Relaxed structures from a DFT study of the reaction O-H* + O-Nb(OEt)4* → (O)2Nb(OEt)3* + EtOH (later ligand exchange; following O-H* + Nb(OEt)5 → O-Nb(OEt)4* + EtOH; the grafted Nb is bonded to one O and one OH of the surface) on amorphous SiO2 with 4.1 OH per nm²

They can include metastable forms, forms that only their symmetry keeps from distorting, and reference structures, such as a clean host or a free molecule. Many lattices were held, and may come from another functional. Learned potentials proposed many of the starting structures, and made any amorphous part.

A slab (8 C, 31 H, 1 Nb, 64 O and 29 Si atoms), relaxed in r2SCAN+rVV10 with the first 34 atoms held:
133
Lattice="12.0481 0 0 -0.1842 12.0409 0 0 0 27.5" pbc="T T F"
H 6.495 8.504 6
H 1.397 2.37 6.221
H 5.891 4.253 6.189
H 11.44 11.547 6.235
O 0.269 11.591 6.618
O 0.771 2.226 6.933
O 8.161 3.645 7.092
H 10.633 4.226 7.212
Si 6.606 3.958 7.436
Si 6.571 8.685 7.449
Si 0.771 0.764 7.654
O 7.192 10.182 7.743
H 2.94 4.14 7.884
Si 9.444 3.98 8.027
O 5.941 2.668 8.148
O 7.549 7.546 8.092
O 5.076 8.57 8.086
O 2.237 0.405 8.21
O 6.488 5.182 8.481
O 9.145 0.083 8.704
O 11.695 0.874 8.784
O 9.067 5.368 8.81
O 3.884 10.753 8.875
O 9.703 2.679 8.951
Si 7.654 6.183 8.968
Si 7.948 10.878 9
Si 3.326 0.06 9.347
Si 10.2 1.178 9.301
Si 4.285 9.267 9.312
O 8.806 9.659 9.647
O 2.968 8.441 9.835
O 6.863 11.426 10.101
O 5.329 9.28 10.562
O 2.308 11.819 10.685
Si 3.01 4.29 9.336
O 2.974 5.885 9.486
O 4.476 1.168 9.666
Si 5.375 2.52 9.687
O 4.393 3.758 9.988
O 1.816 3.558 10.162
O 7.297 6.44 10.519
Si 2.838 7.025 10.593
O 10.335 1.067 10.901
O 6.513 2.635 10.877
Si 9.232 9.478 11.197
O 1.407 6.801 11.33
O 10.744 9.945 11.425
O 11.737 3.232 11.568
O 4.14 7.029 11.579
Si 1.305 3.289 11.68
O 9.018 7.966 11.689
Si 7.118 11.471 11.708
O 9.06 3.162 11.774
Si 10.458 2.322 11.928
Si 7.655 7.123 11.923
Si 4.957 8.407 11.912
Si 2.02 0.268 12.149
O 7.935 0.852 12.081
Si 7.629 2.43 12.058
O 8.23 10.377 12.089
O 1.963 1.9 12.241
O 0.345 11.759 12.361
O 6.417 8.028 12.477
O 1.689 4.557 12.646
O 5.88 11.262 12.729
Si 1.163 6.101 12.787
Si 11.484 10.496 12.751
O 3.959 9.244 12.861
O 7.949 6.068 13.098
O 0.315 9.252 13.279
O 2.77 11.609 13.278
O 10.707 1.751 13.41
O 11.703 6.118 13.395
O 7.313 2.76 13.636
O 1.975 7.113 13.782
O 10.381 11.084 13.801
Si 3.363 10.26 13.973
H 5.441 4.732 14.307
Si 10.396 0.539 14.439
H 3.684 4.869 14.423
Si 1.174 8.417 14.383
Si 5.967 11.253 14.381
H 7.815 4.322 14.741
Si 8.183 6.49 14.659
H 8.048 10.491 14.672
O 9.674 7.091 14.834
O 6.297 0.715 14.925
O 8.851 0.766 14.865
C 4.577 4.501 14.935
Si 11.194 6.534 14.917
O 2.282 9.475 14.9
O 7.141 10.24 14.892
O 4.577 10.677 14.943
Si 7.541 1.752 14.96
H 4.498 3.414 15.031
H 7.097 8.43 15.152
O 7.082 7.464 15.284
O 8.04 5.026 15.378
O 0.1 7.782 15.417
O 11.465 0.518 15.651
O 11.314 5.269 15.888
H 11.639 1.327 16.137
H 4.822 6.244 16.191
O 7.585 2.632 16.261
C 4.692 5.159 16.295
H 10.537 2.728 16.382
H 10.596 4.984 16.514
H 3.785 4.98 16.885
O 5.786 4.656 17.028
H 9.065 8.302 17.184
C 10.278 2.863 17.445
O 9.567 4.078 17.54
Nb 7.565 4.251 17.484
H 9.645 2.014 17.734
H 5.543 1.524 17.774
H 0.139 3.727 17.975
O 7.954 5.995 18.11
H 0.035 1.972 18.247
C 11.53 2.917 18.3
C 8.908 8.208 18.26
H 9.953 6.315 18.433
H 7.931 8.632 18.503
C 8.984 6.76 18.697
C 5.766 1.33 18.826
H 9.679 8.791 18.771
H 6.629 0.661 18.875
O 7.199 3.272 19.042
H 4.909 0.822 19.277
H 11.259 3.084 19.345
H 5.196 3.308 19.48
C 6.048 2.621 19.563
H 8.875 6.682 19.787
H 6.234 2.434 20.627

A slab (8 C, 31 H, 1 Nb, 64 O and 29 Si atoms), relaxed in r2SCAN+rVV10 with the first 34 atoms held:
133
Lattice="12.0481 0 0 -0.1842 12.0409 0 0 0 27.5" pbc="T T F"
H 6.495 8.504 6
H 1.397 2.37 6.221
H 5.891 4.253 6.189
H 11.44 11.547 6.235
O 0.269 11.591 6.618
O 0.771 2.226 6.933
O 8.161 3.645 7.092
H 10.633 4.226 7.212
Si 6.606 3.958 7.436
Si 6.571 8.685 7.449
Si 0.771 0.764 7.654
O 7.192 10.182 7.743
H 2.94 4.14 7.884
Si 9.444 3.98 8.027
O 5.941 2.668 8.148
O 7.549 7.546 8.092
O 5.076 8.57 8.086
O 2.237 0.405 8.21
O 6.488 5.182 8.481
O 9.145 0.083 8.704
O 11.695 0.874 8.784
O 9.067 5.368 8.81
O 3.884 10.753 8.875
O 9.703 2.679 8.951
Si 7.654 6.183 8.968
Si 7.948 10.878 9
Si 3.326 0.06 9.347
Si 10.2 1.178 9.301
Si 4.285 9.267 9.312
O 8.806 9.659 9.647
O 2.968 8.441 9.835
O 6.863 11.426 10.101
O 5.329 9.28 10.562
O 2.308 11.819 10.685
Si 3.009 4.288 9.334
O 2.978 5.884 9.474
O 4.476 1.167 9.666
Si 5.374 2.521 9.687
O 4.391 3.758 9.988
O 1.814 3.554 10.157
O 7.294 6.447 10.515
Si 2.842 7.02 10.585
O 10.327 1.073 10.902
O 6.506 2.637 10.882
Si 9.23 9.485 11.2
O 1.412 6.788 11.318
O 10.736 9.96 11.446
O 11.735 3.235 11.563
O 4.147 7.021 11.568
Si 1.305 3.283 11.676
O 9.018 7.972 11.691
Si 7.111 11.472 11.709
O 9.047 3.166 11.782
Si 10.45 2.331 11.924
Si 7.656 7.126 11.919
Si 4.957 8.401 11.909
O 7.919 0.855 12.091
Si 7.617 2.433 12.067
O 8.227 10.383 12.093
Si 2.021 0.261 12.152
O 1.959 1.893 12.239
O 0.348 11.752 12.373
O 6.417 8.024 12.48
O 1.704 4.545 12.641
O 5.87 11.252 12.724
Si 1.174 6.089 12.775
Si 11.476 10.501 12.777
O 3.952 9.231 12.855
O 7.965 6.059 13.077
O 0.281 9.242 13.312
O 2.771 11.598 13.278
O 10.696 1.767 13.407
O 11.71 6.101 13.373
O 7.289 2.762 13.648
O 1.977 7.111 13.766
O 10.393 11.108 13.838
Si 3.355 10.243 13.972
Si 1.163 8.395 14.388
Si 5.957 11.236 14.375
Si 10.382 0.572 14.451
Si 8.196 6.446 14.645
H 7.773 4.278 14.672
H 8.043 10.489 14.658
O 6.276 0.698 14.92
O 8.829 0.772 14.858
Si 11.223 6.466 14.914
O 9.694 7.002 14.865
O 2.27 9.461 14.897
O 7.139 10.229 14.88
O 4.572 10.652 14.941
Si 7.512 1.743 14.974
H 7.109 8.394 15.115
H 5.151 4.06 15.185
O 8.023 4.963 15.324
O 7.112 7.433 15.276
O 0.111 7.725 15.425
O 11.421 0.617 15.684
H 2.754 4.445 15.737
O 11.396 5.183 15.849
H 11.582 1.447 16.142
H 3.725 5.872 16.143
C 4.802 4.005 16.228
O 7.544 2.596 16.293
C 3.54 4.826 16.397
H 10.696 4.769 16.424
H 4.617 2.945 16.451
H 0.13 3.045 17.014
O 5.829 4.477 17.069
H 9.911 1.857 17.339
H 8.764 7.882 17.326
O 9.659 3.904 17.441
Nb 7.685 4.274 17.444
H 3.179 4.776 17.427
C 10.234 2.713 17.95
O 8.034 6.057 17.886
C 11.747 2.825 17.999
H 10.706 6.522 18.148
C 8.674 7.265 18.227
H 6.056 1.246 18.407
H 0.141 1.903 18.387
H -0.002 3.651 18.65
C 10.031 7.013 18.853
H 8.014 7.795 18.925
H 9.844 2.535 18.961
O 7.435 3.45 19.114
H 10.48 7.963 19.153
C 6.228 1.39 19.476
H 5.429 3.399 19.518
H 9.934 6.375 19.735
H 7.142 0.859 19.754
C 6.344 2.862 19.803
H 5.392 0.951 20.028
H 6.511 3.016 20.876

A slab (8 C, 31 H, 1 Nb, 64 O and 29 Si atoms), relaxed in r2SCAN+rVV10 with the first 34 atoms held:
133
Lattice="12.0481 0 0 -0.1842 12.0409 0 0 0 27.5" pbc="T T F"
H 6.495 8.504 6
H 1.397 2.37 6.221
H 5.891 4.253 6.189
H 11.44 11.547 6.235
O 0.269 11.591 6.618
O 0.771 2.226 6.933
O 8.161 3.645 7.092
H 10.633 4.226 7.212
Si 6.606 3.958 7.436
Si 6.571 8.685 7.449
Si 0.771 0.764 7.654
O 7.192 10.182 7.743
H 2.94 4.14 7.884
Si 9.444 3.98 8.027
O 5.941 2.668 8.148
O 7.549 7.546 8.092
O 5.076 8.57 8.086
O 2.237 0.405 8.21
O 6.488 5.182 8.481
O 9.145 0.083 8.704
O 11.695 0.874 8.784
O 9.067 5.368 8.81
O 3.884 10.753 8.875
O 9.703 2.679 8.951
Si 7.654 6.183 8.968
Si 7.948 10.878 9
Si 3.326 0.06 9.347
Si 10.2 1.178 9.301
Si 4.285 9.267 9.312
O 8.806 9.659 9.647
O 2.968 8.441 9.835
O 6.863 11.426 10.101
O 5.329 9.28 10.562
O 2.308 11.819 10.685
Si 3.004 4.289 9.335
O 2.969 5.884 9.48
O 4.476 1.168 9.667
Si 5.372 2.523 9.685
O 4.387 3.759 9.987
O 1.81 3.555 10.157
O 7.294 6.447 10.516
Si 2.84 7.022 10.59
O 10.33 1.071 10.902
O 6.509 2.649 10.873
Si 9.23 9.485 11.201
O 1.414 6.797 11.332
O 10.738 9.959 11.442
O 11.738 3.232 11.573
O 4.147 7.023 11.57
Si 1.307 3.285 11.679
O 9.014 7.974 11.694
Si 7.113 11.472 11.707
O 9.054 3.163 11.788
Si 10.456 2.324 11.931
Si 7.653 7.126 11.922
Si 4.956 8.404 11.909
O 7.916 0.86 12.072
Si 7.618 2.437 12.057
O 8.237 10.391 12.096
Si 2.024 0.267 12.15
O 1.968 1.898 12.238
O 0.349 11.759 12.366
O 6.415 8.029 12.481
O 1.707 4.55 12.641
O 5.876 11.245 12.726
Si 1.177 6.091 12.788
Si 11.493 10.495 12.764
O 3.946 9.234 12.853
O 7.951 6.06 13.083
O 0.318 9.242 13.276
O 2.772 11.604 13.28
O 10.706 1.75 13.41
O 11.718 6.108 13.391
O 7.283 2.757 13.636
O 1.989 7.106 13.781
O 10.428 11.086 13.857
Si 3.356 10.248 13.97
Si 10.373 0.561 14.445
Si 1.175 8.4 14.379
Si 5.955 11.232 14.377
Si 8.201 6.467 14.646
H 8.033 10.478 14.647
H 7.846 4.291 14.703
O 8.803 0.717 14.796
H 3.217 3.906 14.833
O 9.69 7.063 14.82
O 6.261 0.698 14.914
Si 7.515 1.724 14.944
H 5.432 5.039 14.857
Si 11.21 6.502 14.922
O 2.269 9.473 14.901
O 7.133 10.227 14.894
O 4.571 10.649 14.943
H 7.106 8.395 15.162
O 8.068 4.99 15.348
O 7.103 7.43 15.29
H 4.47 2.777 15.381
O 0.103 7.769 15.414
C 3.931 3.694 15.635
O 11.355 0.777 15.71
C 4.888 4.858 15.796
O 11.342 5.253 15.896
H 4.347 5.783 16.035
H 11.509 0.038 16.302
O 7.595 2.567 16.263
H 10.6 4.868 16.456
H 3.372 3.524 16.558
O 5.814 4.615 16.827
H 9.112 8.177 17.119
H 11.201 2.855 17.278
O 9.573 4.088 17.417
Nb 7.567 4.239 17.423
H 5.329 1.735 17.686
H 9.7 2.042 17.712
C 10.293 2.951 17.883
O 7.871 5.96 18.154
C 8.875 8.162 18.185
H 7.891 8.616 18.326
H 9.858 6.259 18.537
H 7.545 1.167 18.672
C 8.891 6.746 18.726
H 9.62 8.765 18.711
C 5.43 1.591 18.764
O 7.254 3.176 18.936
H 5.14 0.564 19.005
C 6.857 1.84 19.201
H 4.746 2.275 19.272
C 10.644 3.095 19.351
H 11.257 3.986 19.511
H 11.211 2.225 19.694
H 8.728 6.753 19.812
H 9.739 3.182 19.959
H 6.977 1.672 20.278

A slab (8 C, 31 H, 1 Nb, 64 O and 29 Si atoms), relaxed in r2SCAN+rVV10 with the first 34 atoms held:
133
Lattice="12.0481 0 0 -0.1842 12.0409 0 0 0 27.5" pbc="T T F"
H 6.495 8.504 6
H 1.397 2.37 6.221
H 5.891 4.253 6.189
H 11.44 11.547 6.236
O 0.269 11.59 6.618
O 0.771 2.226 6.933
O 8.161 3.645 7.092
H 10.634 4.226 7.212
Si 6.606 3.958 7.436
Si 6.571 8.685 7.449
Si 0.771 0.764 7.654
O 7.192 10.182 7.744
H 2.94 4.14 7.884
Si 9.444 3.98 8.027
O 5.941 2.668 8.148
O 7.549 7.546 8.092
O 5.076 8.57 8.086
O 2.237 0.405 8.21
O 6.488 5.182 8.481
O 9.145 0.083 8.704
O 11.695 0.874 8.784
O 9.067 5.368 8.81
O 3.884 10.753 8.875
O 9.703 2.679 8.951
Si 7.654 6.183 8.968
Si 7.948 10.878 9
Si 3.326 0.06 9.346
Si 10.2 1.178 9.301
Si 4.285 9.267 9.312
O 8.806 9.659 9.647
O 2.968 8.441 9.835
O 6.863 11.426 10.101
O 5.329 9.28 10.562
O 2.308 11.819 10.685
Si 2.991 4.291 9.329
O 2.977 5.887 9.46
O 4.476 1.167 9.667
Si 5.358 2.53 9.675
O 4.366 3.754 9.985
O 1.789 3.569 10.15
O 7.31 6.442 10.525
Si 2.843 7.018 10.575
O 6.503 2.688 10.841
O 10.326 1.079 10.903
Si 9.214 9.498 11.215
O 1.409 6.793 11.297
O 10.704 10.001 11.501
O 11.731 3.232 11.584
O 4.143 7.017 11.563
Si 1.301 3.289 11.676
O 9.002 7.986 11.716
Si 7.099 11.484 11.707
O 9.046 3.18 11.786
Si 10.443 2.33 11.935
Si 7.651 7.12 11.939
Si 4.951 8.399 11.907
O 7.896 0.885 12.011
Si 7.602 2.458 12.018
Si 2.022 0.274 12.146
O 8.215 10.402 12.108
O 1.975 1.906 12.23
O 0.344 11.779 12.356
O 6.403 8.013 12.494
O 1.703 4.556 12.634
O 5.867 11.267 12.736
Si 1.172 6.098 12.753
O 3.941 9.234 12.844
Si 11.489 10.535 12.81
O 7.949 6.057 13.111
O 11.701 6.134 13.328
O 0.305 9.261 13.292
O 2.76 11.6 13.278
O 10.67 1.768 13.421
O 7.207 2.76 13.585
O 1.979 7.115 13.746
Si 3.34 10.241 13.963
O 10.512 11.151 13.964
Si 1.17 8.4 14.37
Si 5.922 11.238 14.388
Si 10.293 0.608 14.488
O 8.676 0.649 14.614
Si 8.228 6.421 14.676
H 7.81 4.266 14.78
H 7.994 10.542 14.752
O 6.173 0.716 14.922
Si 7.452 1.701 14.853
Si 11.245 6.477 14.883
O 9.717 7.007 14.855
O 2.269 9.457 14.899
O 7.094 10.236 14.925
O 4.546 10.636 14.946
H 7.12 8.352 15.172
O 8.137 4.947 15.398
O 7.15 7.394 15.352
O 0.119 7.735 15.407
H 5.353 3.653 15.654
H 3.415 5.204 15.726
O 11.479 5.215 15.827
H 4.928 6.129 15.831
O 10.994 0.896 15.903
O 7.669 2.529 16.172
H 10.813 4.559 16.154
C 4.293 5.405 16.347
H 10.694 1.711 16.355
C 5.05 4.119 16.605
H 4.416 3.392 17.131
H 0.644 3.244 17.178
O 10.011 3.427 17.165
H 3.955 5.849 17.287
O 6.203 4.347 17.382
H 9.054 7.475 17.445
Nb 8.055 3.944 17.517
H 6.594 7.385 17.929
H 6.103 1.202 17.956
H 0.028 1.846 18.085
C 0.159 2.93 18.106
O 8.583 5.616 18.17
C 10.887 3.648 18.293
H 11.055 4.727 18.403
C 8.668 7.012 18.361
C 7.314 7.585 18.724
H 7.338 0.321 18.87
H 0.825 3.175 18.939
H 7.394 8.667 18.858
C 6.464 0.971 18.961
O 7.889 2.931 19.086
H 10.389 3.294 19.206
H 9.401 7.19 19.157
H 5.681 0.425 19.495
C 6.819 2.235 19.714
H 6.948 7.143 19.653
H 5.958 2.914 19.766
H 7.14 2.008 20.737

A slab (8 C, 31 H, 1 Nb, 64 O and 29 Si atoms), relaxed in r2SCAN+rVV10 with the first 34 atoms held:
133
Lattice="12.0481 0 0 -0.1842 12.0409 0 0 0 27.5" pbc="T T F"
H 6.495 8.504 6
H 1.397 2.37 6.221
H 5.891 4.253 6.189
H 11.44 11.547 6.236
O 0.269 11.59 6.618
O 0.771 2.226 6.933
O 8.161 3.645 7.092
H 10.634 4.226 7.212
Si 6.606 3.958 7.436
Si 6.571 8.685 7.449
Si 0.771 0.764 7.654
O 7.192 10.182 7.744
H 2.94 4.14 7.884
Si 9.444 3.98 8.027
O 5.941 2.668 8.148
O 7.549 7.546 8.092
O 5.076 8.57 8.086
O 2.237 0.405 8.21
O 6.488 5.182 8.481
O 9.145 0.083 8.704
O 11.695 0.874 8.784
O 9.067 5.368 8.81
O 3.884 10.753 8.875
O 9.703 2.679 8.951
Si 7.654 6.183 8.968
Si 7.948 10.878 9
Si 3.326 0.06 9.346
Si 10.2 1.178 9.301
Si 4.285 9.267 9.312
O 8.806 9.659 9.647
O 2.968 8.441 9.835
O 6.863 11.426 10.101
O 5.329 9.28 10.562
O 2.308 11.819 10.685
Si 2.996 4.288 9.329
O 2.981 5.885 9.457
O 4.476 1.166 9.667
Si 5.362 2.526 9.677
O 4.372 3.754 9.987
O 1.795 3.563 10.15
O 7.304 6.444 10.522
Si 2.846 7.016 10.571
O 10.32 1.076 10.904
O 6.503 2.669 10.851
Si 9.215 9.496 11.213
O 1.41 6.79 11.287
O 10.706 9.996 11.499
O 11.73 3.229 11.578
O 4.147 7.013 11.558
Si 1.301 3.285 11.674
O 9.002 7.983 11.711
Si 7.096 11.477 11.707
O 9.039 3.173 11.783
Si 10.44 2.331 11.932
Si 7.648 7.122 11.934
Si 4.949 8.396 11.905
Si 7.599 2.451 12.036
Si 2.021 0.267 12.149
O 7.886 0.873 12.055
O 8.217 10.399 12.105
O 1.969 1.901 12.232
O 0.343 11.773 12.37
O 6.403 8.017 12.491
O 1.7 4.554 12.63
Si 1.169 6.098 12.744
O 5.857 11.238 12.72
O 3.932 9.224 12.841
Si 11.475 10.534 12.815
O 7.943 6.056 13.104
O 11.699 6.135 13.314
O 0.278 9.261 13.319
O 2.76 11.593 13.28
O 10.666 1.776 13.42
O 7.218 2.776 13.603
O 1.973 7.116 13.737
O 10.472 11.157 13.945
Si 3.337 10.23 13.964
Si 1.159 8.391 14.377
Si 5.921 11.226 14.371
Si 10.305 0.619 14.491
H 5.414 4.97 14.502
O 8.704 0.713 14.714
Si 8.222 6.433 14.667
H 8.008 10.539 14.72
H 7.798 4.279 14.751
H 3.674 4.808 14.758
O 9.713 7.012 14.838
O 6.175 0.706 14.886
Si 7.43 1.722 14.887
Si 11.235 6.459 14.871
O 2.264 9.448 14.901
O 7.108 10.243 14.91
O 4.552 10.619 14.941
C 4.619 5.06 15.248
H 7.132 8.37 15.164
O 7.149 7.412 15.339
O 8.117 4.956 15.38
O 0.12 7.706 15.411
H 4.575 6.1 15.579
O 11.432 5.158 15.768
O 11.111 0.852 15.867
H 4.96 3.089 16.076
O 7.536 2.553 16.217
H 10.712 4.628 16.216
H 10.923 1.681 16.331
C 4.851 4.128 16.421
H 3.991 4.158 17.102
O 9.819 3.726 17.24
O 5.993 4.478 17.167
H 9.141 8.047 17.17
H 0.387 3.224 17.453
Nb 7.822 4.077 17.489
H 6.865 7.306 17.931
H 8.919 0.785 18.043
O 8.162 5.762 18.247
C 8.869 8.073 18.227
H 11.575 1.978 18.393
C 11.855 3.035 18.36
C 10.632 3.926 18.407
H 10.928 4.983 18.45
H 6.524 1.344 18.472
C 7.76 7.089 18.526
H 8.539 9.088 18.466
H 9.759 7.85 18.821
O 7.664 2.973 19
C 8.506 0.711 19.051
C 7.3 1.614 19.2
H 0.451 3.235 19.221
H 8.035 11.712 19.232
H 10.045 3.715 19.309
H 7.488 7.125 19.588
H 9.283 0.983 19.77
H 6.87 1.536 20.204

A slab (8 C, 31 H, 1 Nb, 64 O and 29 Si atoms), relaxed in r2SCAN+rVV10 with the first 34 atoms held:
133
Lattice="12.0481 0 0 -0.1842 12.0409 0 0 0 27.5" pbc="T T F"
H 6.495 8.504 6
H 1.397 2.37 6.221
H 5.891 4.253 6.189
H 11.44 11.547 6.236
O 0.269 11.59 6.618
O 0.771 2.226 6.933
O 8.161 3.645 7.092
H 10.634 4.226 7.212
Si 6.606 3.958 7.436
Si 6.571 8.685 7.449
Si 0.771 0.764 7.654
O 7.192 10.182 7.744
H 2.94 4.14 7.884
Si 9.444 3.98 8.027
O 5.941 2.668 8.148
O 7.549 7.546 8.092
O 5.076 8.57 8.086
O 2.237 0.405 8.21
O 6.488 5.182 8.481
O 9.145 0.083 8.704
O 11.695 0.874 8.784
O 9.067 5.368 8.81
O 3.884 10.753 8.875
O 9.703 2.679 8.951
Si 7.654 6.183 8.968
Si 7.948 10.878 9
Si 3.326 0.06 9.346
Si 10.2 1.178 9.301
Si 4.285 9.267 9.312
O 8.806 9.659 9.647
O 2.968 8.441 9.835
O 6.863 11.426 10.101
O 5.329 9.28 10.562
O 2.308 11.819 10.685
Si 3.003 4.295 9.33
O 2.996 5.891 9.46
O 4.472 1.165 9.662
Si 5.361 2.521 9.669
O 4.375 3.75 9.989
O 1.796 3.589 10.155
O 7.308 6.444 10.524
Si 2.851 7.02 10.576
O 6.523 2.644 10.807
O 10.343 1.095 10.904
Si 9.204 9.487 11.216
O 1.416 6.791 11.298
O 10.684 10.021 11.504
O 11.732 3.265 11.574
O 4.145 7.021 11.572
Si 1.301 3.309 11.677
O 9.006 7.973 11.714
Si 7.104 11.487 11.704
O 9.037 3.18 11.789
Si 10.446 2.356 11.928
Si 4.964 8.398 11.909
O 7.939 0.868 12.029
Si 7.598 2.442 12.009
Si 7.661 7.094 11.952
Si 2.019 0.287 12.142
O 8.189 10.373 12.111
O 1.973 1.921 12.224
O 0.338 11.807 12.372
O 6.408 7.992 12.509
O 1.712 4.568 12.648
O 5.862 11.286 12.722
Si 1.184 6.114 12.763
O 3.957 9.242 12.846
Si 11.449 10.583 12.814
O 7.956 6.013 13.102
O 0.273 9.318 13.312
O 2.773 11.621 13.268
O 10.704 1.811 13.417
O 11.723 6.137 13.357
O 7.096 2.757 13.519
O 1.975 7.162 13.741
O 10.423 11.214 13.925
Si 3.362 10.266 13.953
H 5.505 4.438 14.433
Si 1.168 8.455 14.36
Si 5.943 11.251 14.373
Si 10.281 0.681 14.493
H 8.005 10.395 14.539
O 8.698 0.889 14.746
H 3.757 4.329 14.7
Si 8.324 6.267 14.671
O 9.721 7.101 14.742
Si 7.36 1.821 14.849
H 4.564 5.893 14.835
O 6.176 0.719 14.915
Si 11.238 6.565 14.88
O 2.279 9.497 14.889
O 7.117 10.24 14.886
O 4.569 10.644 14.942
C 4.676 4.822 15.031
H 7.032 8.087 15.187
O 8.48 4.886 15.434
O 7.16 7.153 15.419
O 0.126 7.804 15.411
O 11.094 0.871 15.874
O 11.466 5.366 15.926
H 10.803 4.674 16.086
O 7.334 2.664 16.192
H 10.826 1.651 16.387
C 4.894 4.553 16.501
H 6.278 5.998 16.516
H 4.985 3.485 16.705
O 6.131 5.148 16.984
H 4.08 4.96 17.109
H 9.389 8.073 17.109
Nb 8.154 4.111 17.243
O 9.969 3.404 17.314
H 0.584 3.209 17.386
H 8.423 0.754 18.092
O 8.511 5.714 18.145
H 6.136 1.728 18.189
H 11.99 1.773 18.216
C 9.44 7.942 18.191
C 0.077 2.855 18.288
H 7.359 7.38 18.381
H 10.427 7.55 18.446
C 10.808 3.571 18.473
H 10.969 4.647 18.618
O 7.472 3.176 18.749
C 8.35 7.009 18.676
H 9.324 8.922 18.662
C 7.89 0.822 19.045
C 6.855 1.928 18.993
H 0.725 3.056 19.145
H 7.22 11.902 19.236
H 10.266 3.187 19.346
H 8.617 1.006 19.841
H 8.363 6.921 19.769
H 6.307 1.999 19.94

A slab (8 C, 31 H, 1 Nb, 64 O and 29 Si atoms), relaxed in r2SCAN+rVV10 with the first 34 atoms held:
133
Lattice="12.0481 0 0 -0.1842 12.0409 0 0 0 27.5" pbc="T T F"
H 6.495 8.504 6
H 1.397 2.37 6.221
H 5.891 4.253 6.189
H 11.44 11.547 6.236
O 0.269 11.59 6.618
O 0.771 2.226 6.933
O 8.161 3.645 7.092
H 10.634 4.226 7.212
Si 6.606 3.958 7.436
Si 6.571 8.685 7.449
Si 0.771 0.764 7.654
O 7.192 10.182 7.744
H 2.94 4.14 7.884
Si 9.444 3.98 8.027
O 5.941 2.668 8.148
O 7.549 7.546 8.092
O 5.076 8.57 8.086
O 2.237 0.405 8.21
O 6.488 5.182 8.481
O 9.145 0.083 8.704
O 11.695 0.874 8.784
O 9.067 5.368 8.81
O 3.884 10.753 8.875
O 9.703 2.679 8.951
Si 7.654 6.183 8.968
Si 7.948 10.878 9
Si 3.326 0.06 9.346
Si 10.2 1.178 9.301
Si 4.285 9.267 9.312
O 8.806 9.659 9.647
O 2.968 8.441 9.835
O 6.863 11.426 10.101
O 5.329 9.28 10.562
O 2.308 11.819 10.685
Si 2.99 4.291 9.329
O 2.978 5.888 9.459
O 4.476 1.166 9.666
Si 5.358 2.53 9.675
O 4.366 3.754 9.984
O 1.788 3.57 10.149
O 7.309 6.444 10.524
Si 2.844 7.018 10.575
O 6.503 2.688 10.841
O 10.327 1.08 10.903
Si 9.214 9.499 11.215
O 1.41 6.791 11.297
O 10.703 10.002 11.501
O 11.731 3.231 11.584
O 4.145 7.017 11.563
Si 1.3 3.289 11.675
O 9.003 7.986 11.715
Si 7.099 11.485 11.707
O 9.045 3.18 11.787
Si 10.442 2.33 11.936
Si 7.651 7.121 11.938
Si 4.951 8.399 11.907
O 7.895 0.885 12.012
Si 7.601 2.458 12.02
Si 2.022 0.274 12.146
O 8.215 10.402 12.108
O 1.976 1.907 12.228
O 0.344 11.781 12.355
O 6.403 8.014 12.494
O 1.704 4.555 12.633
O 5.867 11.267 12.735
Si 1.174 6.098 12.753
O 3.94 9.236 12.843
Si 11.488 10.537 12.81
O 7.947 6.056 13.109
O 11.704 6.131 13.33
O 0.306 9.263 13.289
O 2.761 11.601 13.277
O 10.67 1.768 13.422
O 7.206 2.762 13.587
O 1.979 7.115 13.747
Si 3.341 10.242 13.963
O 10.511 11.152 13.964
Si 1.169 8.402 14.368
Si 5.922 11.239 14.388
Si 10.294 0.609 14.49
O 8.676 0.652 14.617
Si 8.229 6.418 14.674
H 7.995 10.541 14.749
H 7.801 4.266 14.772
O 9.718 7.003 14.85
O 6.172 0.717 14.922
Si 7.451 1.702 14.856
Si 11.248 6.477 14.883
O 2.268 9.459 14.899
O 7.095 10.236 14.922
O 4.547 10.634 14.946
H 7.121 8.348 15.174
O 8.138 4.941 15.391
O 7.153 7.391 15.355
O 0.117 7.739 15.404
H 4.934 5.972 15.725
H 3.374 5.131 15.844
O 11.486 5.222 15.836
O 10.994 0.898 15.905
H 5.225 3.467 15.88
O 7.663 2.532 16.175
H 10.828 4.555 16.154
H 10.69 1.713 16.359
C 4.302 5.363 16.375
C 5.009 4.082 16.768
H 0.67 3.27 17.142
O 10.032 3.402 17.16
H 4.053 5.953 17.261
H 4.378 3.477 17.432
O 6.222 4.349 17.433
H 9.23 7.439 17.394
Nb 8.078 3.951 17.507
H 6.112 1.248 18.005
H 0.1 1.845 18.036
H 6.787 7.543 17.96
C 0.204 2.932 18.071
O 8.633 5.623 18.135
C 10.918 3.616 18.283
C 8.838 7.007 18.322
H 11.063 4.696 18.412
C 7.548 7.684 18.73
H 7.345 0.344 18.898
H 0.874 3.183 18.899
H 7.718 8.757 18.86
C 6.487 1.012 19.003
O 7.945 2.947 19.086
H 9.609 7.123 19.094
H 10.435 3.234 19.191
H 5.702 0.485 19.553
C 6.881 2.272 19.743
H 7.179 7.273 19.673
H 6.032 2.965 19.814
H 7.222 2.042 20.759
